Relaxed structures from a DFT study of these cases:
- an O vacancy with added Cl near the interface of amorphous ZrO2 on amorphous Al2O3
- an O vacancy near the interface of amorphous ZrO2 on amorphous Al2O3

They can include metastable forms and reference structures, such as a clean host or a free molecule. Learned potentials proposed many of the starting structures, and made any amorphous part.

A periodic cell (Al52ClO157Zr40, charge +1), relaxed in HSE06:
250
Lattice="11 0 0 0 11 0 0 0 23.5601" pbc="T T T"
Al 3.274 7.127 0.076
O 0.698 4.5 0.152
Zr 0.018 6.541 0.17
Zr 4.609 2.244 0.426
Zr 1.097 9.453 0.375
O 9.6 3.078 0.523
O 3.725 5.406 0.548
O 7.103 7.239 0.504
O 2.288 0.141 0.577
Zr 8.108 1.802 0.813
Zr 4.458 9.977 1.024
O 10.083 8.259 1.066
Zr 8.041 8.877 1.055
O 1.651 7.552 1.256
O 4.363 7.758 1.415
O 8.542 10.942 1.429
O 7.421 4.976 1.596
O 0.845 1.935 1.673
O 6.292 9.777 1.722
Zr 5.334 5.767 1.883
O 4.345 1.067 1.991
O 4.984 3.662 2.002
O 10.221 5.837 2.113
Zr 10.991 3.797 2.166
O 0.752 9.794 2.375
O 6.963 1.644 2.617
O 3.318 9.857 2.68
Zr 2.053 0.567 2.756
O 1.596 4.307 3.08
Zr 10.667 8.028 3.062
O 8.48 8.943 3.115
Zr 2.988 7.917 3.221
Zr 7.397 10.773 3.335
Zr 8.278 5.34 3.391
O 3.935 6.128 3.365
O 6.654 6.692 3.373
Zr 5.147 2.388 3.593
O 9.467 3.576 3.567
O 1.288 7.048 3.869
O 3.285 1.543 4.123
O 6.947 3.954 4.227
O 8.949 0.661 4.315
O 0.932 0.728 4.436
O 9.399 6.949 4.382
O 6.113 9.654 4.495
Zr 2.647 4.999 4.59
O 4.39 3.913 4.687
Zr 7.463 7.956 4.876
O 10.948 8.942 4.941
Zr 8.329 2.504 5.027
O 3.483 8.427 5.113
O 6.378 1.569 5.216
Zr 10.394 10.787 5.531
O 1.8 3.4 5.633
O 7.521 6.013 5.725
O 8.59 9.47 5.753
Zr 2.287 1.407 5.939
Zr 5.821 4.78 5.96
O 1.56 5.926 6.138
Zr 10.86 7.151 6.088
Zr 4.771 9.481 6.144
O 10.043 1.974 6.275
O 10.176 5.169 6.295
O 4.08 0.442 6.401
O 4.134 5.931 6.382
O 7.724 3.486 6.702
O 6.472 8.356 6.652
O 1.233 10.866 6.73
O 4.876 3.336 7.196
Zr 0.718 4.111 7.182
Zr 5.782 1.489 7.359
O 1.1 8.107 7.434
Zr 8.495 5.245 7.546
O 7.797 0.809 7.56
Zr 2.86 6.9 7.604
Zr 7.804 9.708 7.585
O 9.915 10.479 7.614
O 9.438 7.261 7.707
O 1.618 2.32 7.902
O 5.826 10.416 7.924
O 6.432 5.359 7.953
O 3.781 8.729 7.963
Zr 9.55 1.617 8.231
O 10.022 3.723 8.43
Zr 0.754 9.898 8.428
O 1.524 5.439 8.511
Zr 5.146 4.283 9.011
O 4.202 1.154 9.079
O 6.29 2.498 9.105
O 4.017 6.085 9.324
O 0.005 0.758 9.519
O 8.327 9.188 9.489
Zr 4.343 10.117 9.466
O 8.623 5.567 9.593
O 2.261 10.597 9.582
Zr 2.211 1.8 9.8
O 3.262 3.664 9.77
Zr 9.512 7.422 9.909
O 8.953 2.161 10.118
O 0.053 8.771 10.055
O 5.708 8.54 10.217
O 2.199 7.401 10.289
Zr 2.105 5.276 10.431
O 0.874 3.623 10.626
Zr 9.619 4.016 10.614
Zr 5.453 1.844 10.828
O 5.848 10.922 10.778
Zr 4.204 7.395 10.904
O 5.648 3.945 11.025
O 10.719 6.014 11.069
Zr 7.293 9.578 11.218
O 3.507 9.24 11.339
Zr 10.194 0.831 11.447
O 3.609 1.628 11.462
Zr 1.468 8.934 11.637
O 8.594 7.871 11.65
O 1.262 1.363 11.773
O 8.237 0.32 11.931
O 3.246 5.956 12.132
O 8.33 4.361 12.196
Cl 6.174 6.428 12.155
O 10.203 2.691 12.251
O 10.92 10.089 12.341
Al 0.906 3.114 12.375
Al 6.636 4.058 12.437
O 6.423 2.238 12.825
Al 10.865 6.223 12.843
Al 2.719 1.169 12.926
O 1.155 7.454 13.024
O 0.761 4.741 13.181
O 7.121 9.101 13.214
Al 7.863 7.427 13.258
O 2.098 10.441 13.45
Al 8.151 1.34 13.486
O 2.209 2.829 13.573
O 9.248 6.274 13.709
O 4.258 0.62 13.783
Al 2.85 6.559 13.796
O 9.823 0.736 13.878
O 6.697 4.551 14.132
O 3.618 8.182 14.093
Al 0.313 10.674 14.099
Al 8.492 4.569 14.216
Al 5.596 1.581 14.325
O 8.661 2.808 14.445
Al 3.61 10.004 14.438
O 6.996 0.523 14.623
O 4.458 5.875 14.633
Al 1.536 4.056 14.842
Al 6.886 9.763 14.841
O 6.895 7.291 14.918
O 0.841 1.173 15.128
Al 10.222 2.108 15.109
O 2.007 5.8 15.225
Al 4.984 7.553 15.165
Al 5.436 4.622 15.336
O 5.23 9.482 15.395
O 10.805 9.631 15.426
O 5.2 2.818 15.542
O 10.817 3.846 15.461
O 8.221 9.226 15.864
O 8.462 5.194 16.006
O 3.101 10.794 15.956
Al 2.192 1.319 16.242
O 2.374 3.169 16.181
Al 8.208 7.37 16.18
O 9.969 7.1 16.43
O 9.619 1.229 16.522
Al 10.239 5.183 16.632
Al 9.342 10.433 16.583
Al 0.064 8.459 16.718
O 4.37 7.364 16.817
Al 2.257 6.23 16.977
O 5.863 4.881 17.075
Al 4.337 10.325 17.216
Al 5.495 2.413 17.32
O 1.638 7.904 17.342
O 5.304 0.741 17.458
O 7.239 2.845 17.526
Al 7.648 4.641 17.525
O 0.719 5.491 17.53
O 7.344 7.172 17.716
Al 8.492 1.655 17.774
O 10.365 9.705 17.843
O 8.027 10.974 17.84
O 2.479 1.527 17.946
Al 2.532 3.371 17.97
Al 5.601 7.632 18.017
O 9.59 4.365 18.134
O 3.192 5.168 18.05
O 5.533 9.357 18.208
O 2.956 10.064 18.401
O 4.394 3.161 18.582
Al 4.892 4.974 18.638
Al 2.122 8.644 18.89
Al 6.888 10.233 18.919
O 1.162 3.537 19.141
Al 0.145 5.032 19.222
O 9.097 2.062 19.343
O 7.607 5.107 19.258
O 5.286 6.578 19.364
Al 2.659 0.498 19.462
Al 7.994 6.948 19.484
Al 10.684 10.375 19.454
O 9.722 6.845 19.684
O 7.646 8.839 19.72
O 0.839 0.635 19.76
Al 8.804 3.837 19.799
O 0.67 8.975 19.857
O 1.119 6.234 20.16
O 3.037 7.913 20.174
O 6.674 0.421 20.291
Al 0.978 2.31 20.405
O 2.73 1.994 20.479
O 5.322 4.428 20.452
Al 3.953 3.211 20.589
Al -0.001 7.536 20.616
O 9.429 10.791 20.589
Al 8.233 1.279 20.733
O 10.256 4.222 20.75
O 3.726 10.625 20.76
Al 2.679 6.304 21.013
O 7.821 3.046 21.082
Al 5.687 6.073 21.185
O 7.234 6.949 21.186
O 2.962 4.522 21.351
Al 7.216 8.687 21.422
Al 3.94 8.874 21.391
Al 5.244 0.281 21.451
O 5.039 2.225 21.608
O 5.634 9.362 21.714
Al 6.351 3.458 21.853
O 4.296 6.948 21.945
O 0.422 2.397 22.111
O 0.045 8.045 22.32
Al 9.489 10.627 22.337
O 8.425 1.007 22.506
Al 10.322 3.841 22.562
O 6.349 5.064 22.603
O 8.371 9.288 22.609
O 1.924 6.337 22.663
O 9.392 5.486 22.954
O 3.089 8.924 23.048
Al 2.465 4.541 23.12
O 0.02 10.937 23.095
O 5.056 0.354 23.226
O 2.738 2.771 23.446
Al 1.243 1.53 23.503
O 6.551 2.695 23.517
Al 7.723 5.687 23.522

A periodic cell (Al52ClO157Zr40, net moment 1 μB), relaxed in HSE06:
250
Lattice="11 0 0 0 11 0 0 0 23.5601" pbc="T T T"
O 0.708 4.502 0.147
Al 3.284 7.127 0.061
Zr 0.032 6.545 0.168
Zr 4.612 2.251 0.431
Zr 1.11 9.459 0.376
O 9.606 3.083 0.518
O 3.735 5.403 0.532
O 7.134 7.239 0.494
O 2.293 0.152 0.564
Zr 8.114 1.812 0.812
Zr 4.48 9.976 1.002
O 10.108 8.261 1.067
Zr 8.065 8.873 1.053
O 1.679 7.554 1.226
O 4.388 7.753 1.389
O 8.562 10.95 1.415
O 7.433 4.969 1.6
O 0.849 1.937 1.672
O 6.314 9.776 1.696
Zr 5.343 5.762 1.88
O 4.365 1.069 1.987
O 4.991 3.662 1.998
O 10.241 5.842 2.108
Zr 10.995 3.805 2.174
O 0.767 9.79 2.372
O 6.979 1.653 2.61
O 3.324 9.862 2.63
Zr 2.058 0.567 2.754
O 1.599 4.305 3.083
Zr 10.684 8.014 3.074
O 8.503 8.947 3.108
Zr 3.007 7.915 3.181
O 3.949 6.12 3.345
Zr 7.419 10.78 3.317
Zr 8.272 5.339 3.412
O 6.665 6.699 3.356
Zr 5.149 2.39 3.601
O 9.47 3.575 3.571
O 1.319 7.034 3.83
O 3.28 1.549 4.112
O 6.946 3.954 4.23
O 8.951 0.647 4.333
O 0.937 0.718 4.437
O 9.409 6.944 4.382
O 6.156 9.666 4.469
Zr 2.646 5.021 4.598
O 4.387 3.915 4.679
Zr 7.47 7.968 4.874
O 10.976 8.929 4.942
Zr 8.331 2.497 5.04
O 3.52 8.473 5.019
O 6.376 1.577 5.211
Zr 10.408 10.774 5.547
O 1.807 3.418 5.637
O 7.517 6.014 5.711
O 8.629 9.435 5.769
Zr 2.28 1.419 5.946
Zr 5.809 4.785 5.964
O 1.553 5.947 6.138
Zr 10.839 7.156 6.126
Zr 4.769 9.508 6.12
O 10.049 1.979 6.271
O 10.17 5.172 6.303
O 4.12 5.941 6.35
O 4.076 0.473 6.383
O 6.475 8.373 6.633
O 7.725 3.491 6.703
O 1.235 10.875 6.748
O 4.864 3.347 7.194
Zr 0.72 4.122 7.197
Zr 5.765 1.488 7.369
O 7.801 0.824 7.539
O 1.091 8.11 7.452
Zr 8.486 5.241 7.555
Zr 2.868 6.91 7.615
Zr 7.803 9.723 7.586
O 9.914 10.49 7.621
O 9.426 7.254 7.719
O 3.78 8.737 7.804
O 1.612 2.327 7.903
O 6.417 5.366 7.945
O 5.83 10.429 7.91
Zr 9.559 1.619 8.23
O 10.019 3.727 8.432
O 1.48 5.465 8.513
Zr 0.76 9.887 8.459
Zr 5.117 4.296 9.02
O 4.142 1.133 9.107
O 6.261 2.49 9.095
O 3.979 6.088 9.314
O 0.024 0.769 9.518
O 8.322 9.203 9.484
Zr 4.382 9.978 9.485
O 8.608 5.558 9.597
O 3.245 3.668 9.749
O 2.239 10.498 9.675
Zr 2.235 1.773 9.801
Zr 9.497 7.426 9.924
O 8.955 2.161 10.11
O 0.004 8.789 10.056
O 5.759 8.551 10.23
O 2.141 7.434 10.322
Zr 2.104 5.308 10.433
O 0.858 3.661 10.649
Zr 9.621 4.021 10.62
Zr 5.414 1.825 10.809
O 5.851 10.925 10.796
Zr 4.19 7.46 10.931
O 5.647 3.935 11.013
O 10.682 6.031 11.089
Zr 7.306 9.6 11.227
Zr 10.203 0.831 11.443
O 3.588 1.706 11.5
O 3.527 9.253 11.546
Zr 1.486 8.963 11.628
O 8.577 7.88 11.658
O 1.256 1.375 11.777
O 8.247 0.335 11.942
O 3.167 5.945 12.142
Cl 6.167 6.413 12.146
O 8.325 4.358 12.208
O 10.19 2.684 12.254
O 10.911 10.103 12.35
Al 0.889 3.132 12.382
Al 6.625 4.053 12.429
O 6.42 2.238 12.825
Al 2.701 1.187 12.941
Al 10.846 6.246 12.858
O 1.131 7.475 13.055
O 0.7 4.744 13.219
O 7.101 9.104 13.223
Al 7.827 7.425 13.253
Al 8.148 1.351 13.488
O 2.069 10.477 13.488
O 2.176 2.839 13.595
O 9.218 6.29 13.722
O 4.248 0.625 13.781
Al 2.795 6.581 13.793
O 9.811 0.741 13.904
O 6.681 4.545 14.132
Al 0.298 10.684 14.108
Al 8.476 4.575 14.207
O 3.572 8.183 14.163
Al 5.59 1.583 14.313
Al 3.588 10.011 14.432
O 8.655 2.818 14.458
O 6.988 0.526 14.627
O 4.434 5.872 14.642
Al 6.871 9.765 14.846
Al 1.512 4.066 14.852
O 6.864 7.292 14.927
Al 10.211 2.114 15.125
O 0.824 1.182 15.158
O 1.986 5.806 15.238
Al 4.953 7.544 15.18
Al 5.418 4.619 15.332
O 5.216 9.49 15.419
O 10.788 9.638 15.436
O 5.193 2.81 15.548
O 10.807 3.842 15.498
O 8.207 9.223 15.867
O 8.45 5.202 16.009
O 3.107 10.819 15.958
Al 2.188 1.333 16.244
O 2.372 3.183 16.188
Al 8.196 7.363 16.171
O 9.959 7.101 16.436
O 9.608 1.23 16.534
Al 10.232 5.189 16.639
Al 9.334 10.433 16.58
Al 0.052 8.461 16.72
O 4.351 7.355 16.838
Al 2.254 6.237 16.981
O 5.852 4.88 17.075
Al 4.344 10.324 17.202
Al 5.489 2.41 17.323
O 1.627 7.91 17.343
O 5.307 0.739 17.497
O 7.232 2.849 17.535
Al 7.637 4.646 17.524
O 0.713 5.498 17.539
O 7.338 7.173 17.716
Al 8.482 1.655 17.778
O 10.353 9.705 17.848
O 8.017 10.976 17.84
O 2.48 1.538 17.949
Al 2.526 3.379 17.973
Al 5.597 7.63 18.02
O 9.586 4.371 18.141
O 3.183 5.173 18.065
O 5.526 9.352 18.212
O 2.956 10.067 18.392
O 4.391 3.166 18.587
Al 4.887 4.978 18.638
Al 2.123 8.65 18.884
Al 6.874 10.241 18.915
O 1.158 3.537 19.146
Al 0.142 5.034 19.225
O 9.098 2.065 19.342
O 7.603 5.113 19.258
O 5.285 6.578 19.367
Al 2.665 0.5 19.453
Al 7.994 6.957 19.479
Al 10.683 10.377 19.453
O 9.72 6.855 19.684
O 7.643 8.849 19.716
O 0.843 0.633 19.756
Al 8.802 3.842 19.797
O 0.674 8.98 19.856
O 1.118 6.237 20.157
O 3.04 7.915 20.165
O 6.677 0.425 20.292
Al 0.983 2.305 20.404
O 2.733 1.992 20.479
O 5.326 4.43 20.454
Al 3.956 3.211 20.581
Al 0.001 7.541 20.614
O 9.433 10.797 20.591
Al 8.235 1.283 20.732
O 3.735 10.627 20.748
O 10.252 4.229 20.751
Al 2.683 6.304 21
O 7.819 3.049 21.076
Al 5.697 6.075 21.183
O 7.237 6.958 21.179
O 2.963 4.521 21.338
Al 5.247 0.29 21.446
Al 7.222 8.694 21.419
Al 3.947 8.876 21.381
O 5.043 2.228 21.598
O 5.639 9.365 21.716
Al 6.352 3.463 21.85
O 4.303 6.949 21.933
O 0.425 2.4 22.107
O 0.05 8.046 22.316
Al 9.493 10.636 22.339
O 8.429 1.015 22.503
Al 10.33 3.847 22.562
O 6.364 5.069 22.6
O 1.933 6.336 22.648
O 8.381 9.293 22.605
O 9.403 5.488 22.952
O 3.1 8.929 23.033
Al 2.471 4.543 23.11
O 0.026 10.94 23.091
O 5.064 0.366 23.216
O 2.742 2.775 23.44
Al 1.247 1.536 23.503
O 6.554 2.699 23.511
Al 7.739 5.679 23.531

A periodic cell (Al52ClO157Zr40, charge -1), relaxed in HSE06:
250
Lattice="11 0 0 0 11 0 0 0 23.5601" pbc="T T T"
Al 7.743 5.666 0.014
Al 3.284 7.135 0.044
O 0.702 4.508 0.119
Zr 0.036 6.554 0.162
Zr 1.114 9.473 0.389
O 2.29 0.174 0.542
Zr 4.611 2.285 0.462
O 9.594 3.096 0.505
O 3.733 5.41 0.519
O 7.146 7.236 0.518
Zr 8.101 1.823 0.807
Zr 4.497 9.99 0.965
O 10.124 8.273 1.067
Zr 8.078 8.875 1.054
O 1.702 7.557 1.185
O 4.398 7.763 1.364
O 8.571 10.967 1.406
O 7.425 4.973 1.644
O 0.834 1.946 1.661
O 6.327 9.788 1.667
Zr 5.33 5.797 1.9
O 4.363 1.104 1.995
O 4.992 3.703 2.022
O 10.273 5.86 2.09
Zr 10.948 3.814 2.155
O 0.795 9.767 2.377
O 6.963 1.682 2.584
O 3.33 9.894 2.561
Zr 2.084 0.602 2.741
O 1.579 4.301 3.019
Zr 2.991 7.95 3.134
Zr 10.666 7.99 3.091
O 8.515 8.948 3.1
O 3.925 6.159 3.348
Zr 7.421 10.819 3.294
O 6.625 6.698 3.392
Zr 8.219 5.315 3.497
O 9.459 3.58 3.58
Zr 5.152 2.474 3.658
O 1.328 7.009 3.793
O 3.277 1.626 4.092
O 8.961 0.643 4.321
O 6.939 3.936 4.317
O 0.964 0.692 4.413
O 9.397 6.924 4.385
O 6.201 9.684 4.429
Zr 2.532 5.066 4.544
O 4.346 4.027 4.701
Zr 7.488 7.989 4.872
O 3.555 8.585 4.895
O 10.997 8.897 4.956
Zr 8.344 2.479 5.084
O 6.397 1.561 5.187
Zr 10.421 10.771 5.544
O 1.784 3.421 5.587
O 7.511 5.999 5.721
O 8.653 9.42 5.775
Zr 2.266 1.442 5.937
Zr 5.644 5.012 6.028
O 1.504 5.909 6.102
Zr 4.772 9.567 6.052
O 10.132 1.913 6.237
Zr 10.893 7.145 6.17
O 4.1 0.541 6.321
O 10.17 5.17 6.319
O 4.148 6.141 6.601
O 6.457 8.383 6.602
O 1.234 10.87 6.735
O 7.969 3.342 6.848
O 4.912 3.382 7.159
Zr 0.779 4.156 7.198
Zr 5.752 1.484 7.343
O 7.784 0.805 7.466
Zr 8.515 5.211 7.561
O 1.073 8.106 7.562
Zr 7.801 9.723 7.582
O 9.893 10.518 7.619
O 3.657 9.02 7.657
O 9.434 7.234 7.751
O 1.688 2.332 7.867
O 5.841 10.429 7.899
O 6.46 5.324 7.96
Zr 2.952 7.15 8.08
Zr 9.49 1.694 8.17
Zr 0.721 9.927 8.448
O 10.108 3.739 8.465
O 1.552 5.422 8.546
Zr 5.154 4.248 9.031
O 4.12 1.085 9.08
O 6.25 2.435 9.083
Zr 4.357 9.915 9.431
O 0.009 0.829 9.481
O 4.061 5.945 9.5
O 8.325 9.2 9.477
O 8.604 5.528 9.607
O 2.194 10.496 9.686
Zr 2.221 1.725 9.781
O 3.292 3.559 9.769
Zr 9.497 7.403 9.921
O 8.924 2.18 10.093
O 10.995 8.792 10.069
O 2.114 7.329 10.279
O 5.77 8.546 10.254
Zr 2.171 5.204 10.453
Zr 9.633 4.013 10.621
O 0.87 3.623 10.673
Zr 5.371 1.782 10.792
O 5.851 10.907 10.79
Zr 4.198 7.447 10.941
O 5.678 3.872 11.02
O 10.643 6.015 11.106
Zr 7.305 9.59 11.216
Zr 10.197 0.815 11.399
O 3.559 1.627 11.497
O 3.476 9.243 11.475
Zr 1.457 8.929 11.597
O 8.567 7.871 11.654
O 1.227 1.342 11.8
O 8.258 0.324 11.943
Cl 6.186 6.362 12.129
O 8.339 4.34 12.24
O 3.145 5.918 12.17
O 10.17 2.643 12.255
O 10.907 10.093 12.347
Al 0.87 3.092 12.395
Al 6.642 4.008 12.436
O 6.425 2.203 12.837
Al 2.682 1.153 12.944
Al 10.833 6.226 12.861
O 1.12 7.457 13.051
O 0.664 4.711 13.233
Al 7.813 7.409 13.238
O 7.086 9.087 13.221
Al 8.152 1.332 13.489
O 2.066 10.451 13.5
O 2.178 2.826 13.59
O 9.207 6.291 13.736
O 4.242 0.608 13.79
Al 2.784 6.577 13.792
O 9.79 0.705 13.949
O 6.676 4.514 14.14
Al 0.29 10.667 14.097
Al 8.475 4.559 14.2
O 3.576 8.174 14.159
Al 5.591 1.561 14.314
Al 3.583 9.999 14.44
O 8.657 2.802 14.472
O 6.988 0.507 14.641
O 4.429 5.855 14.654
Al 1.504 4.056 14.846
Al 6.869 9.745 14.844
O 6.852 7.282 14.929
O 0.83 1.175 15.146
Al 10.21 2.096 15.132
O 1.976 5.8 15.235
Al 4.951 7.527 15.177
Al 5.413 4.598 15.332
O 5.213 9.481 15.433
O 10.795 9.628 15.441
O 10.809 3.824 15.515
O 5.191 2.784 15.561
O 8.211 9.21 15.863
O 8.448 5.196 16.01
O 3.111 10.819 15.964
Al 2.189 1.333 16.236
O 2.374 3.182 16.183
Al 8.196 7.349 16.159
O 9.957 7.091 16.441
O 9.638 1.227 16.561
Al 10.233 5.18 16.636
Al 9.336 10.43 16.568
Al 0.046 8.453 16.724
O 4.336 7.344 16.835
Al 2.259 6.234 16.975
O 5.851 4.872 17.075
Al 4.343 10.317 17.203
Al 5.493 2.395 17.334
O 1.624 7.905 17.342
O 5.312 0.724 17.539
O 7.235 2.843 17.541
Al 7.634 4.643 17.522
O 0.717 5.493 17.534
O 7.332 7.172 17.707
Al 8.492 1.655 17.782
O 10.343 9.698 17.849
O 8.01 10.979 17.823
O 2.484 1.539 17.942
Al 2.525 3.379 17.968
Al 5.59 7.623 18.01
O 9.588 4.37 18.142
O 3.183 5.167 18.062
O 5.516 9.34 18.211
O 2.95 10.066 18.387
O 4.394 3.163 18.59
Al 4.888 4.974 18.638
Al 2.118 8.649 18.88
Al 6.855 10.258 18.896
O 1.155 3.533 19.142
Al 0.145 5.033 19.218
O 9.103 2.069 19.346
O 7.603 5.119 19.252
Al 2.669 0.501 19.447
O 5.28 6.576 19.359
Al 10.68 10.377 19.45
Al 7.99 6.972 19.468
O 0.845 0.631 19.747
O 9.716 6.869 19.672
O 7.638 8.871 19.701
Al 8.801 3.85 19.795
O 0.673 8.982 19.852
O 1.12 6.245 20.139
O 3.044 7.922 20.156
O 6.678 0.433 20.284
Al 0.984 2.301 20.399
O 2.733 1.993 20.475
O 5.328 4.439 20.456
Al 3.958 3.213 20.576
Al 10.998 7.542 20.608
O 9.435 10.804 20.59
Al 8.234 1.288 20.73
O 10.25 4.248 20.744
O 3.747 10.635 20.733
Al 2.687 6.308 20.986
O 7.821 3.056 21.073
Al 5.704 6.083 21.182
O 7.231 6.981 21.158
O 2.962 4.525 21.322
Al 5.247 0.315 21.443
Al 7.222 8.715 21.405
Al 3.952 8.887 21.371
O 5.054 2.236 21.576
O 5.64 9.383 21.726
Al 6.352 3.475 21.847
O 4.308 6.956 21.921
O 0.416 2.403 22.095
O 0.035 8.045 22.304
Al 9.488 10.641 22.341
O 8.416 1.018 22.497
Al 10.326 3.862 22.552
O 6.385 5.084 22.595
O 1.935 6.341 22.625
O 8.379 9.296 22.599
O 9.395 5.492 22.956
O 3.106 8.943 23.014
Al 2.468 4.553 23.1
O 0.02 10.943 23.09
O 5.069 0.405 23.211
O 2.743 2.788 23.433
Al 1.242 1.55 23.497
O 6.547 2.723 23.507
